Calculated properties

When the band of the O-H stretch of weakly hydrogen-bonded OH bonded to Si (3 modes per cell) at the reacting site before the step O-H* + HfCl4 → O-HfCl3* + HCl on α-quartz SiO₂(101̄0), vicinal silanol density 7.6 nm⁻² (1.3 nm² cell) is calculated with r2SCAN+rVV10 (remark: such values missed their lab check in r2SCAN+rVV10), the harmonic band position averaged over modes with intensities as weights is 3633 cm⁻¹ and the harmonic wavenumber ν̃ of the deuterated analogue (D instead of H) is 2648 cm⁻¹.
When Ta_Ni substitution at the Σ3 (112)[11̄0] STGB in CsCl-type NiAl (1.24 solute atoms per nm²) is calculated with r²SCAN (remark: not checked against measurements), the segregation energy from the same sort of site in bulk NiAl (negative if bound) at the most stable site is -0.85 eV.
When the reaction N-H* + AlH3(NEtMe2) → N-AlH2(NEtMe2)* + H2 (first ligand exchange) on AlN(101̄0) surface with one NH₂ bonded to each topmost Al atom and one H to each topmost N atom (0.93 nm² cell) is calculated with r2SCAN+rVV10, the hydrogen-hydrogen distance at the transition state for the bond the reaction forms is 0.97 Å, the TS bond length of the new Al-N bond is 2.03 Å, the TS bond length of the scissile N-H bond is 1.38 Å, the TS bond length of the scissile Al-H bond is 1.86 Å and the lower bound on the imaginary frequency of the transition state is 711 cm⁻¹.
When the reaction Ni(CH2CHCH2)Cp(g) + 3/2 (CH3)3CNH2(g) → Ni(s) + 25/6 CH3CHCH2(g) + 3/2 HCN(g) is calculated with rev-vdW-DF2 (remark: this method missed its lab check, putting depositions too far uphill), the electronic energy of reaction is 2.91 eV, the Gibbs free energy change at 200 °C for gaseous reactants and products each at 1 bar is -0.18 eV, the Gibbs free energy change at 300 °C for gaseous reactants and products each at 1 bar is -0.76 eV and the Gibbs free energy change at 400 °C for gaseous reactants and products each at 1 bar is -1.33 eV.
We ran HSE06 on r2SCAN geometries on an In atom (bonded to 5 O; 3.52 Å from the defect) at an O vacancy (charge 0; the missing O was bonded to 3 In and 1 Zn; nearest metals In at 2.0 Å, Zn at 2.4 Å, In at 2.5 Å, In at 2.5 Å and In at 3.0 Å) in amorphous In-Ga-Zn-O (In:Ga:Zn = 1:3:6) (remark: such values missed their lab check, which had only other elements; a learned potential made the glass; it may ionize in a larger cell) and found that its C_Q(¹¹⁵In) is -127 MHz.
We ran HSE06 on a regular Si–O bond near the interface of orthorhombic-phase Hf₀.₅Zr₀.₅O₂(100) on amorphous SiO₂ (0.1 Å into the amorphous SiO2 from interface 2, total charge 0, reaction: among the atoms of Si-O + H2, a step that breaks Si-O and H-H and forms Zr-O, Si-H and O-H) (remark: one path at one site in one model; a more direct path may be much lower; not checked against measurements) and found that its forward reaction barrier is 2.67 eV and its Ea,rev is 0.84 eV.
When Sc on Si's site next to interstitial O in 4H-SiC (P63mc) (in its lowest form at each charge) is calculated with HSE06 (remark: not checked against measurements), the change in defect formation energy at -1.5% volumetric strain under hydrostatic deformation, charge state 0 is 410 meV, the change in defect formation energy at +1.5% volumetric strain under hydrostatic deformation, charge state 0 is -400 meV, the formation energy at -2% (001) biaxial strain relative to the unstrained crystal, q = 0 is 1383 meV, the formation energy at +2% (001) biaxial strain relative to the unstrained crystal, q = 0 is -1344 meV, the formation enthalpy change of the defect in charge state 0 with uniaxial loading along [100] to -1% strain, preferred orientation is 157 meV and the formation enthalpy change of the defect in charge state 0 with uniaxial loading along [100] to +1% strain, preferred orientation is -327 meV.
When a Cl atom (in AlCl2; bonded to Al) of reacted AlCl3 (split into AlCl2 (on Hf and O) and Cl (on Hf)) on HfO₂(001) (monoclinic, hydroxylated, bridging OH at 7.6 nm⁻²) (coverage 0.95 per nm²) is calculated with HSE06 ΔSCF on r2SCAN+rVV10 geometries (remark: its lab check passed, but had no case like this; other products may be lower), the Cl 2p3/2 core-level binding energy (CLBE, from the surface's pre-adsorption vacuum level, aligned to one measured peak) is 203.52 eV.
We ran RPBE on Ag segregated at the Σ9 (221)[11̄0] symmetric tilt grain boundary in fcc Rh (one solute atom per 0.87 nm²) (remark: the same calculation in r2SCAN missed its lab check) and found that its impurity segregation energy from substitutional solution in bulk rhodium, energetically most favourable site (negative if bound) is -0.32 eV.
We ran r2SCAN+rVV10 on O₂ on GaN(0001) carrying Cl at a 3:4 ratio to the top Ga atoms (coverage 0.95 per nm², intact) (remark: the slab has an unscreened polarization field) and found that its distortion energy of the surface on adsorption is 0.00 eV, its E_def(adsorbate) is 0.00 eV, its E_int between the deformed adsorbate and surface is -0.11 eV, its adsorption energy contribution from nonlocal vdW correlation is -0.08 eV, its adsorption ΔZPE is 0.01 eV and its largest harmonic wavenumber of the adsorbed species is 1623 cm⁻¹.
We ran r2SCAN+rVV10 on CoCp2 adsorbed on Si(111), with one Cl on each top Si atom (coverage 0.87 per nm², intact) (remark: not checked against measurements; the gap nearly closes, so it's sensitive to the cell and method) and found that its binding energy to the surface (negative if bound) is -0.82 eV.
We ran LAK ΔSCF on r2SCAN geometries on a-GaZnO (Ga:Zn = 2:1) (defect-free, quenched sample 8) (remark: such values missed their lab check; a learned potential made the glass) and found that its offset of the mean oxygen 1s minus gallium 2p binding-energy difference from the crystalline beta-Ga₂O₃ value is -0.02 eV and its shift in the average binding-energy separation (O 1s minus Zn 2p) with respect to crystalline ZnO is 0.02 eV.
We ran binary-encounter-Bethe (BEB) theory on G0W0 levels//ωB97X-D3(BJ) on gaseous Ir(EtCp) (name: (ethylcyclopentadienyl)iridium) (remark: not checked against measurements) and found that its total EI cross section (8 eV) is 0.676 Å², its total EI cross section (10 eV) is 2.33 Å², its total EI cross section (12 eV) is 4.23 Å², its total EI cross section (15 eV) is 7.58 Å², its total EI cross section (20 eV) is 13.3 Å² and its total EI cross section (30 eV) is 21.0 Å².
When a substitutional potassium impurity at the boron site in c-boron nitride is calculated with r2SCAN with HSE06 band edges, the highest stable defect charge state is 2 e and the minimum stable charge q_min is -2 e.
When interstitial H near the interface of nitrided SiO2 on Si(110) (9.4 Å into the Si from interface 1, bonded to 2 Si at charge +1, bonded to 1 Si at charge -1) is calculated with HISS (remark: one site in one model; a metastable level in HSE06; its depth differs with its charge; the same calculation in HSE06 missed its lab check), the energy of the 0/-1 charge transition level above the valence-band maximum of silicon is 0.98 eV.
We ran RPBE//rev-vdW-DF2 on the reaction Ir(cod)(Cp)* → Ir(cyclo[CCHCHCHCH])(cod)* + H* on Ir(111) precovered with 7.4 O per nm² (1.61 nm² cell, cod: 1,5-cyclooctadiene) (remark: the barrier may be too high, as the path starts above the reactants' lowest state; any barrier to entering the layer is left out) and found that its Ea,app (from the gas-phase reactant) is 1.42 eV.
We ran r2SCAN+rVV10 on the etch step (*Ge)GeH3 → *GeH + GeH2(g) (GeH2 leaving; once the site has reacted with 2 H2) on Ge(110) with a monolayer of H (one on each outermost Ge atom) (1.36 nm² cell) (remark: may include the relief of strain in an etched pit) and found that its ΔZPE (separated products minus reactants) is -0.16 eV.
When the gas-phase insertion transition state [RuCl₂(CO)₃···SiF₂]‡ leading to Ru(SiClF₂)Cl(CO)₃ (singlet path, step 2 of 2) is calculated with ωB97X-V, the imaginary-mode wavenumber (magnitude) is 47 cm⁻¹ and the net charge of the first reactant fragment from Hirshfeld population analysis is 0.03 e.
When a single Mn adatom on the Re(0001) surface is calculated with r2SCAN+rVV10, the adatom–Re bond length (shortest) at the lowest-barrier diffusion transition state is 2.55 Å, the adatom z coordinate at the saddle point of the easiest hop, with the clean surface's topmost atom at z = 0 is 2.12 Å, the net atomic charge from Bader analysis at the saddle of the easiest hop is 0.52 e and the absolute Hirshfeld spin moment of the adatom at the saddle point of the easiest hop is 4.51 μB.
When CO₂* on bixbyite In₂O₃(111) fluorinated with 3.4 bridging F per nm² (coverage 0.56 per nm², intact) is calculated with ωB97M-V//r2SCAN+rVV10 (remark: not checked against measurements; a bond of the surface opens), the binding energy to the surface (negative if bound) is -0.54 eV.
We ran r²SCAN on a Si dangling bond (backed by three Si) near the interface of Al2O3 on Si(001) (0.5 Å into the Si from interface 2, the lower (001) face of Si against Al2O3, total charge 0, reaction: Si-H → H in one of that atom's back bonds) (remark: one path at one site in one model; the same calculation in HSE06 missed its lab check) and found that its forward reaction barrier is 1.60 eV, its Ea,rev is 0.27 eV and its energy of reaction (final minus initial state) is 1.34 eV.
When an O atom (bonded to 2 Ga and 2 Zn; 3.24 Å from the defect) at an O vacancy holding one H (charge +1; as H on metal; the missing O was bonded to 2 Ga and 1 Zn; nearest metals Ga at 1.8 Å, Zn at 2.1 Å, Ga at 2.8 Å, Zn at 2.9 Å and Ga at 3.2 Å) in a-GaZnO (Ga:Zn = 1:1) is calculated with LAK on r2SCAN geometries (remark: such values missed their lab check; a learned potential made the glass), the oxygen-17 quadrupolar coupling C_Q is 3.64 MHz.
We ran r²SCAN on a Zn atom (neighbours O at 1.90, 1.94 and 2.01 Å; H at 1.80 Å; nearest metal Zn at 2.83 Å; 1.8 Å from the defect) at an O vacancy holding one H (charge +1; as H on metal; the missing O was bonded to 1 In and 3 Zn; nearest metals In at 2.0 Å, Zn at 2.1 Å, Zn at 2.3 Å, Zn at 3.1 Å and Zn at 3.2 Å) in a-InZnO (In:Zn = 1:5) (remark: such values missed their lab check; a learned potential made the glass) and found that its ⁶⁷Zn NQCC (C_Q) is -22.9 MHz and its quadrupolar asymmetry parameter ηQ is 0.46.
When a Si atom (in C3H9Si; bonded to 3 C, and to 2 Cu of the surface) of the adsorbed product of the step SiMe3(NMe2) → SiMe3* + NMe2* on bare (110)-oriented copper surface (coverage 0.93 per nm²) is calculated with r2SCAN ΔSCF on r2SCAN+rVV10 geometries (remark: not checked against measurements; the product may have lower forms), the core-level Si 2p3/2 binding-energy shift (relative to Si bonded to N and 3 C in gaseous SiMe3(NMe2), after adding the adsorbate-free surface's work function) is -2.02 eV, the initial-state part of the Si 2p3/2 shift (relative to Si bonded to N and 3 C in gaseous SiMe3(NMe2), after adding the adsorbate-free surface's work function) is 0.75 eV and the final-state (screening) part of the Si 2p3/2 shift (relative to Si bonded to N and 3 C in gaseous SiMe3(NMe2), after adding the adsorbate-free surface's work function) is -2.77 eV.